Simulation summary

formula  space group  case  method  remark  binding energy to the step (from its best terrace site to its best step site, positive if it gathers at steps) [eV]  change in the step energy per length (on moving the Co from the terrace to the step) [meV/Å]  log10 of the ratio of its best step site's occupancy to its best terrace site's (dilute Boltzmann estimate at 25 °C)  log10 of the ratio of its best step site's occupancy to its best terrace site's (dilute Boltzmann estimate at 200 °C)  log10 of the ratio of its best step site's occupancy to its best terrace site's (dilute Boltzmann estimate at 400 °C)
Pt  Fm-3m  solute Co on the (111) surface, unreconstructed, with the B step (close-packed, with a triangular microfacet), on the vicinal (332) surface with terraces 12.8 Å wide, one Co per 8.3 Å of step  LDA on rescaled PBEsol geometries  the same calculation in r2SCAN+rVV10 missed its lab check  0.08  -9  1.3  0.8  0.6